DFT results

Compound  Space group  System  Method  Result
trigonal HgCd3S2Se2  P3m1  +2% biaxial strain in the (0001) plane  DFT-PBE  mean atomic volume 28.9 Å³ per atom
anhydrite (CaSO4)  Cmcm  -1.6% uniaxial strain along [100]  DFT-PBEsol  conduction-band effective mass 0.52 m0